First-principles data

1. ZnCr2O6 (space group No. 12), T/K = 300: r2SCAN+U frequency ω at which the normalized cumulative κ_L reaches 50% 87 cm-1, frequency ω at which the normalized cumulative κ_L reaches 90% 613 cm-1
2. Y3C4 (space group No. 128), T/K = 300: DFT-r2SCAN frequency ω at which the normalized cumulative κ_L reaches 50% 63 cm-1, frequency ω at which the normalized cumulative κ_L reaches 90% 151 cm-1
3. MgNi2O4 (space group No. 88), T/K = 300: r2SCAN+U frequency ω at which the normalized cumulative κ_L reaches 50% 88 cm-1, frequency ω at which the normalized cumulative κ_L reaches 90% 207 cm-1
4. In2AlVO6 (space group No. 146), T/K = 600: r2SCAN+U frequency ω at which the normalized cumulative κ_L reaches 50% 70 cm-1, frequency ω at which the normalized cumulative κ_L reaches 90% 156 cm-1
5. Cu2ZnSiSe4 (space group I-4), at 600 K: DFT-r2SCAN frequency ω at which the normalized cumulative κ_L reaches 50% 30 cm-1, frequency ω at which the normalized cumulative κ_L reaches 90% 63 cm-1
6. YTOS (Y2Ti2O5S2) (space group No. 139), T/K = 300: DFT-r2SCAN frequency ω at which the normalized cumulative κ_L reaches 50% 83 cm-1, frequency ω at which the normalized cumulative κ_L reaches 90% 284 cm-1
7. K2LiTiAs2 (space group No. 72), T/K = 300: r2SCAN+rVV10 frequency ω at which the normalized cumulative κ_L reaches 50% 57 cm-1, frequency ω at which the normalized cumulative κ_L reaches 90% 121 cm-1
8. MnZr(AsO4)2 (space group No. 119), T/K = 300: r2SCAN+U frequency ω at which the normalized cumulative κ_L reaches 50% 81 cm-1, frequency ω at which the normalized cumulative κ_L reaches 90% 201 cm-1
9. SrMg2S3 (space group P-3m1), at 600 K: DFT-r2SCAN frequency ω at which the normalized cumulative κ_L reaches 50% 88 cm-1, frequency ω at which the normalized cumulative κ_L reaches 90% 228 cm-1
10. ordered MgHf0.5Zr0.5N2 (space group No. 10), T/K = 300: DFT-r2SCAN frequency ω at which the normalized cumulative κ_L reaches 50% 82 cm-1, frequency ω at which the normalized cumulative κ_L reaches 90% 281 cm-1
11. Na3CoO2 (space group No. 136), T/K = 300: DFT-r2SCAN frequency ω at which the normalized cumulative κ_L reaches 50% 49 cm-1, frequency ω at which the normalized cumulative κ_L reaches 90% 201 cm-1
12. P2TeSe6 (space group R3), at 300 K: r2SCAN+rVV10 frequency ω at which the normalized cumulative κ_L reaches 50% 28 cm-1, frequency ω at which the normalized cumulative κ_L reaches 90% 99 cm-1
13. CaMgIn4S8 (space group No. 160), T/K = 600: DFT-r2SCAN frequency ω at which the normalized cumulative κ_L reaches 50% 29 cm-1, frequency ω at which the normalized cumulative κ_L reaches 90% 110 cm-1
14. Sr3ZnON2 (space group P4/mmm), at 600 K: DFT-r2SCAN frequency ω at which the normalized cumulative κ_L reaches 50% 72 cm-1, frequency ω at which the normalized cumulative κ_L reaches 90% 199 cm-1
15. Rb2TeSe2 (space group No. 36), T/K = 300: r2SCAN+rVV10 frequency ω at which the normalized cumulative κ_L reaches 50% 30 cm-1, frequency ω at which the normalized cumulative κ_L reaches 90% 76 cm-1
16. YIn(AsO4)2 (space group No. 119), T/K = 300: DFT-r2SCAN frequency ω at which the normalized cumulative κ_L reaches 50% 72 cm-1, frequency ω at which the normalized cumulative κ_L reaches 90% 192 cm-1